DFT results

| formula | space group | case | method | remark | result |
|---|---|---|---|---|---|
| pair of neutral Ge and Sb atoms in vacuum | - | putative electronic ground state | scalar-relativistic r2SCAN | - | ε_HOMO(R = 0.3 Å) -2.31 eV; ε_HOMO(R = 0.35 Å) -2.32 eV; ε_HOMO(R = 0.4 Å) -1.19 eV; ε_HOMO(R = 0.45 Å) -2.51 eV; ε_HOMO(R = 0.5 Å) -2.34 eV; ε_HOMO(R = 0.6 Å) -2.38 eV |
| AlMeCl2 adsorbed on bare Ru(0001) | - | molecular adsorption, coverage 0.99 nm⁻² | vdW-DF2 | the same calculation in r2SCAN+rVV10 missed its lab check; counts from the monomer, though the vapour can be largely dimers; at best metastable, as a reacted form is lower in r2SCAN+rVV10 | adsorption energy, defined as E(adsorbate/surface) − E(surface) − E(free adsorbate) -1.41 eV |
| V_N near the interface of SiO2 and Si3N4, with SiO2 on top | - | a-Si3N4, 5.8 Å from interface 1, 3-Si-bonded site, E_F at a-Si3N4 VBM, chemical potential from the N2 molecule | DFT-HSE06 | one site in one model; includes a wider rearrangement of the stack; probably a metastable form; not checked against measurements | formation energy for a defect charge of -2 9.91 eV |
| Ge-F cleavage by H2O(l) in Ge(OH)3-F | - | associative reaction in pure water with 3 more waters included explicitly | ωB97M-V/SMD//B3LYP-D4 | this method missed its lab check | reactant-complex free energy at 25 °C, referenced to the free reactants 11.7 kJ/mol; ΔG of TS1 for Ge-O bond formation at 25 °C with respect to the separate reactants 18.3 kJ/mol; ΔG of the first intermediate (adduct) vs. separated reactants at 25 °C 1.0 kJ/mol; ΔG(separated reactants → adduct Int2) at 25 °C 18.5 kJ/mol; relative Gibbs energy of TS3 (Ge-F scission, 25 °C, separated reactants = 0) 40.3 kJ/mol; Gibbs free energy change from the separated reactants to the product complex at 25 °C 21.1 kJ/mol |
| wurtzite AlN co-doped with Ca (8.33% of cation sites) and Hf (8.33% of cation sites) | - | (0001) film, -2% epitaxial strain, one Al40Ca4Hf4N48 SQS supercell | DFT (LDA) | not checked against measurements | unit-cell edge length a 3.122 Å; unit-cell dimension along the c axis 5.085 Å |
| a-HfO2 (6.7 OH/nm²) | - | HfCl4 adsorbed on a full inhibitor layer of benzenethiol (bound by PhSH + OH* → C6H5S* + H2O; 4.2 per nm²), less one molecule per cell,, 1.19 nm² supercell | transition-state theory on HSE06-D3(BJ)//r2SCAN+rVV10 | not checked against measurements; one patch of a glass that a learned potential made; with estimated vibrations | Arrhenius activation energy for molecular desorption (250 °C) 1.48 eV; common logarithm of k_des in s⁻¹ for the molecularly adsorbed species leaving intact at 150 °C 0.9; common logarithm of k_des in s⁻¹ for the molecularly adsorbed species leaving intact at 250 °C 4.3; common logarithm of k_des in s⁻¹ for the molecularly adsorbed species leaving intact at 350 °C 6.6 |
| amorphous Si3N4 with 4.3 NH2 and 4.3 NH per nm² | - | reaction N-H* + MoO2Cl2 → N-MoO2Cl* + HCl at a full inhibitor layer of butyltrihydroxysilane (bound by Si(nBu)(OH)3 + NH2* → SiC4H11O3* + NH3; 3.4 per nm²), 1.16 nm² cell | r2SCAN+rVV10 | not checked against measurements; its edge-sharing tetrahedra may be unusually reactive; one patch of a glass that a learned potential made; other bonds change too; the slab has a lower form | reaction energy from the separated reactants to the adsorbed products 0.62 eV |
| substitutional Hf on the Mo site in freestanding 2H-MoTe2 monolayer | - | - | DFT-HSE06 | a lower bound, as the guest's own compounds aren't counted; not checked against measurements | formation energy of the neutral defect (Mo-rich, Hf from hcp Hf) -0.73 eV; formation energy of the neutral defect (Te-rich, Hf from hcp Hf) -1.73 eV |
| surface reaction Al(CH3CH(CH2)CH3)2(Me-amd)(ads) → Al(CH3CH(CH2)CH3)2(ads) + Me-amd(ads) on IrAl(110) with Al/Ir termination | - | Me-amd: N,N'-dimethylacetamidinate | rev-vdW-DF2 | this method puts whole depositions too far uphill | ΔE_rxn (species adsorbed separately) -0.19 eV |
| amorphous In-Zn oxide (In:Zn = 1:5) | - | Zn atom (bonded to 4 O; 3.60 Å from the defect) at an O vacancy holding one H (charge +1; as H on metal; the missing O was bonded to 3 In; nearest metals In at 2.1 Å, In at 2.2 Å, In at 2.9 Å, In at 3.5 Å and Zn at 3.6 Å) | DFT-r2SCAN | not checked against measurements; a learned potential made the glass; without the cell's charged background, about 0.2 eV higher per unit of positive charge; with the core hole its sign may differ | Zn 1s BE shift (initial state only) vs. mean Zn BE of the defect-free film 0.27 eV; Zn 1s binding energy shift in the initial-state approximation, relative to the same atom without the defect 0.16 eV |
| W substituting for Al at the Σ3 (111)[1-10] symmetric tilt grain boundary in RuAl with the CsCl structure | - | solute concentration at the boundary of 1 atom/0.62 nm² | DFT-PBEsol | not checked against measurements; the fracture surfaces are metastable | Rice-Wang embrittlement energy per solute atom, signed negative for embrittlers and positive for cohesion enhancers, solute at its lowest-energy site on either fracture surface -0.86 eV |
| one Ga interstitial in carbon-doped oxide (SiCOH) with one in four bridges being CH2 | - | charge state +3, E_F at midgap, averaged over the lowest-energy site of each cell | HSE06 on r2SCAN geometries | not checked against measurements; the glass is a bond-switching model | solution energy (atomic Ga reference) 4.51 eV |
| one yttrium atom on an unsupported, defect-free monolayer of GaS | - | - | rev-vdW-DF2 on r2SCAN+rVV10 geometries | not checked against measurements; assumes that the spin changes freely; a lower state that displaces an atom of the sheet isn't counted | ΔE‡ for passage through the sheet from the most stable site 1.55 eV |
| gaseous SiCl | - | name: chlorosilylidyne radical | r2SCAN-D4//ωB97X-D3(BJ) | - | adiabatic ionization energy (AIE) 7.48 eV |
| O(2×1)/Mo(110) with threefold-hollow adsorption at θ_O = 0.5 | - | O atom (bonded to C, and to 2 Mo of the surface) of intact adsorbed tricarbonyl(1,3-cyclohexadiene)ruthenium, adsorption density 0.89 nm⁻² | RPBE ΔSCF on r2SCAN+rVV10 geometries | its lab check passed, but had no case like this; at best metastable, as a reacted form is lower | binding energy of the O 1s photoemission line (zero at the Fermi level, calibrated using one measured line) 531.44 eV |
| pair of neutral Mn and Ge atoms in vacuum | - | lowest electronic state found, classical scattering, repulsive part of the potential, vs. center-of-mass energy | scalar-relativistic ωB97M-V | not checked against measurements | elastic momentum-transfer cross section Q_m at 100 eV 3.67 Å²; elastic momentum-transfer cross section Q_m at 300 eV 2.24 Å²; elastic momentum-transfer cross section Q_m at 1000 eV 1.15 Å²; elastic momentum-transfer cross section Q_m at 3000 eV 0.587 Å² |
| otherwise H-terminated Si(001)-(2×1) | - | reaction BCl3(g) → BCl2* + Cl* (dissociative adsorption) at the two atoms of one dimer (bare Ge and bare Ge), 2.36 nm² surface cell | r2SCAN+rVV10 | - | ZPE correction to the reaction energy, separated reactants → product 0.02 eV |
| the gas-phase dissociative electron attachment e⁻ + Si(nPr)(OMe)3 → Si(OMe)3 + nPr⁻ | - | - | B2GP-PLYP-D3(BJ)//ωB97X-D3(BJ) | not checked against measurements | thermochemical threshold E_th(0 K) 4.05 eV |
| the gas-phase reaction [Y(tBu)3]2 → 2 Y(tBu)3 | - | - | a collision-limit estimate on r2SCAN-D4//PBE0-D3(BJ) | not checked against measurements | log10 of an upper bound on the high-pressure rate constant in s⁻¹ at 200 °C 3.1; log10 of an upper bound on the high-pressure rate constant in s⁻¹ at 300 °C 6.3; log10 of an upper bound on the high-pressure rate constant in s⁻¹ at 400 °C 8.5 |
| Si(100)-(2×1) with one Si–NH2 and one Si–H on every dimer (same-side NH2 ordering along the row) | - | reaction N-H* + MgCp2 → N-Mg(C5H5)* + CpH (first ligand exchange), 1.18 nm² supercell | HSE06-D3(BJ)//r2SCAN+rVV10 | r2SCAN+rVV10 missed its lab check on barriers | ΔE‡ relative to the adsorbed reactants 0.91 eV; transition state energy E_TS referenced to the non-interacting reactants -0.16 eV; back-reaction barrier from the surface-bound products 0.40 eV; overall energy barrier including desorption (largest rise from any state to a subsequent one) 0.93 eV |
| coherent epitaxial Pt film on Zr(0001) | - | 3 ML | r2SCAN+rVV10 | the slab's magnetism may be an artefact | Φ 5.50 eV; shortest bond from the contact layer to a substrate Zr atom 2.69 Å; abs(μ_spin) per atom (Hirshfeld, top layer) 0.00 μ_B; E_d − E_F of the surface layer -2.03 eV |
| amorphous SiO2 with 4.1 OH per nm² | - | reaction O-H* + MoCl5 → O-MoCl4* + HCl at a full inhibitor layer of tris(dimethylamino)(methyl)silane (bound by SiMe(NMe2)3 + H* → SiC5H15N2* + C2H7N; 1.4 per nm²), 1.45 nm² cell, gas at 10 Pa | transition-state theory on HSE06-D3(BJ)//r2SCAN+rVV10 | not checked against measurements; from a constrained structure, not a true saddle; one patch of a glass that a learned potential made; the slab has a lower form; with estimated vibrations | log10 of the reaction probability at 400 °C -4.0 |
| wurtzite AlN with Zn on 16.7% of the cation sites and Hf on 16.7% of the cation sites | - | (0001) film at -1% biaxial strain, one quasi-random Al32Zn8Hf8N48 cell | r2SCAN+rVV10 | - | ρ 5.396 g/cm3; effective polar optical phonon frequency in the plane normal to c 602 cm^-1; effective polar phonon frequency along c 495 cm^-1 |
| reaction CH2CH* → CH2* + CH* on Ru/Si-terminated CsCl-type RuSi(110) | - | - | rev-vdW-DF2 | not checked against measurements | ΔE_rxn (species adsorbed separately) 0.91 eV |
| additional Cl atom in a-Ti37Al27C36 | - | mean value for the set of cells | r2SCAN on a learned potential's geometries | a learned potential made the glass; too high, as those sites weren't relaxed in DFT | median energy of its other sites above the most stable 2.22 eV |
| the gas-phase reaction BiEt3 → BiHEt2 + C2H4 | - | - | CCSD(T)//PBE0-D3(BJ) | not checked against measurements | 298 K reaction enthalpy 104.5 kJ/mol |
| amorphous 3:1:2 indium-gallium-zinc oxide | - | In atom (bonded to 5 O; to 6 O without the defect; 2.46 Å from the defect) at an O vacancy holding one H (charge +1; as H on metal; the missing O was bonded to 3 In and 1 Zn; nearest metals Zn at 1.7 Å, In at 2.2 Å, In at 2.5 Å, In at 2.6 Å and In at 3.4 Å) | DFT-r2SCAN | such values missed their lab check, which had only other elements; a learned potential made the glass; includes a lasting rearrangement of the glass | ¹¹⁵In nuclear quadrupole coupling constant (C_Q) 197 MHz; quadrupolar asymmetry parameter η_Q 0.65 |
| the aqueous equilibrium [Ru(NH3)5(H2O)]²⁺ ⇌ [Ru(NH3)5(OH)]⁺ + H⁺ | - | - | ωB97M-V/SMD//B3LYP-D4 with no outer waters and a literature proton hydration energy | this method missed its lab check; the method's mean absolute error on like measurements is 4.1 log units | pKa (25 °C) 13.9; Δ_rG° at 25 °C 79.1 kJ/mol |
| the reaction SiFCH3* → SiCH3* + F* on Si-terminated TaSi2(10-12) | - | - | RPBE//rev-vdW-DF2 | the surface itself rearranges | transition-state energy relative to the adsorbed reactant 0.45 eV |
| dimolybdenum nitride | I41/amd | unsupported 0.64-nm-thick nanosheet with (100) faces, made, 3 monolayers, 300 K, transport along [001] | PBEsol + non-self-consistent spin-orbit coupling on rescaled r2SCAN geometries | not checked against measurements | ballistic conductance per width G/W at -0.2 eV relative to the Fermi level 3.63 G₀/nm; ballistic conductance per width G/W at -0.1 eV relative to the Fermi level 3.91 G₀/nm; ballistic conductance per width G/W at +0.1 eV relative to the Fermi level 3.33 G₀/nm; ballistic conductance per width G/W at +0.2 eV relative to the Fermi level 5.08 G₀/nm |
| reaction [Mn(HO2)(H2O)5]²⁺ + HO2⁻ ⇌ [Mn(HO2)2(H2O)4]⁺ + H2O in aqueous solution | - | ligand, in any protonation state: peroxide | LC-ωPBE-D3(BJ)/SMD//B3LYP-D4 with no outer waters | the same calculation in ωB97M-V/SMD missed its lab check; the method's mean absolute error on like measurements is 8.8 log units; spin-contaminated | binding constant expressed as log10 K at 25 °C 18.4 |
| TiBr4 adsorbed on bare TiN(100) | - | coverage 0.86 per nm², intact | r2SCAN+rVV10 | this method missed its lab check | adsorption energy, defined as E(adsorbate/surface) − E(surface) − E(free adsorbate) -4.34 eV |